First-principles data

PBEsol ΔSCF on r²SCAN+rVV10 geometries run on Ru(0001), with a quarter layer of O in hcp hollows (2×2), surface Ru atom (bonded to 9 Ru, and to N of the adsorbate; 1.1 Å below the adsorbate-free surface's top heavy atom; one of 2 alike) beside intact adsorbed Mo(NtBu)2(NMe2)2, coverage 0.57 per nm² (remark: its lab check passed, but had no case like this) finished: Ru 3d5/2 core-level binding energy relative to EF (calibrated against one experimental peak) = 279.73 eV, XPS chemical shift of Ru 3d5/2 from the substrate component = -0.26 eV